Compound; Symmetry; System; Functional; Remark; Electron effective mass [m_e]; experimental value
BaSrHf2O6; Amm2, no. 38; +1% equibiaxial strain in (001); mBJ; -; 0.54; -
HfGeSi2O8; Imm2, no. 44; at 10 GPa; PBEsol; -; 0.42; -
TiSiO4; P-6m2, no. 187; -; PBE; doubtful; 6.70; -
In4GaAlP6; Cm, no. 8; [100] axis strained uniaxially by +1.5%; PBE; -; 0.07; -
HfTi3O8; Immm, no. 71; -; GFN1-xTB (tight binding); doubtful; 1.97; -
Li2HfMoO6; R3, no. 146; -; PBE; doubtful; 1.49; -
WMoS2Se2; P-6m2, no. 187; [1-100] axis strained uniaxially by -0.75%; GFN1-xTB (tight binding); doubtful; 0.60; -
R-Nb2O5; C2/m; +2% uniaxial strain along [100]; PBE; -; 0.56; unstrained Nb2O5 (phase not stated): electron mass = 3 m_e (density-of-states)
alpha-PbO; P4/nmm, no. 129; (001)-plane biaxial strain: +2.25%, cell clamped out of plane; rev-vdW-DF2; -; 0.34; -
Bi2O3; Fd-3m; -; LDA; -; 0.53; -
Sc2In2AlN5; R3m; -0.75% uniaxial strain along [0001]; PBEsol; -; 0.41; -
orthorhombic MgGeN2; Pna21; -; MS2; -; 0.24; -